We ran r²SCAN on the C_{Si}-Ti_{Si} associate in 4H-silicon carbide (P63mc, #186) (4H polytype, charge 0, C1 symmetry, local vibrational mode: the 4th highest of 5 found about its light atoms, mostly of atoms other than the defect's C, in a phonon gap) (remark: the defect has a further local mode, which wasn't calculated) and found that its share of the mode's kinetic energy (on a C 1.63 Å from the defect's C) is 0.35, its share of the mode's kinetic energy (on a C 1.66 Å from the defect's C) is 0.16, its share of the mode's kinetic energy (on a C 1.69 Å from the defect's C) is 0.12, its share of the mode's kinetic energy (on a nearby Ti) is 0.04, its share of the mode's kinetic energy (on a nearby C) is 0.04 and its share of the mode's kinetic energy (on a C 1.70 Å from the defect's C) is 0.04.
When the C_{Si}-Cl_{i} associate in silicon (charge -1, Cs but nearly C3v symmetry, local vibrational mode: the 3rd highest of 3, mainly a stretch of Si-Cl) is calculated with r²SCAN, the share of the mode's kinetic energy (on the defect's Cl) is 0.54, the share of the mode's kinetic energy (on a Si 2.04 Å from the defect's Cl) is 0.38, the share of the mode's kinetic energy (on the defect's C) is 0.05 and the angle of the motion from a ⟨111⟩ direction (for the defect's Cl) is 1 degrees.